First-principles data

* Zr5Ti3Ge4O24 (space group C2): r2SCAN formation enthalpy -2.95 eV atom⁻¹
* Li2HfH4 (space group R-3m): r2SCAN formation enthalpy -0.44 eV atom⁻¹